DFT results

Calculations on a slab model of the (111) surface of WFr2Br6 (about 12 Å thick (on the ordered crystal's own axes)) with optB86b-vdW yield a near-Fermi-level density of states (DOS, window half-width ≈ 0.2 eV) of 1.394 states/eV per atom.
With LDA, we obtain for a (110)-oriented surface of tetragonal BaGeP2 in #122 (20.3 Å film) an ionization potential of 3.90 eV.
Calculations on Ga substituting for In in CrPd6In in Pmmm (1 in 4) with PBEsol yield a near-Fermi-level density of states (DOS, window half-width ≈ 0.4 eV) of 0.937 states/eV per atom, a net spin magnetization integrated over the cell of 0.000 μB and a max. atomic spin moment ms of 2.803 μB.
Calculations on a neutral cesium interstitial (Cs_i) in tetragonal Cs5HF4 in #87 (30-atom cell) with DD-RSH-CAM yield a computed maximum bandgap in the neighbourhood of the Fermi energy of 4.271 eV, a net spin magnetization integrated over the cell of 1 μB and a max. atomic spin moment ms of 0.039 μB.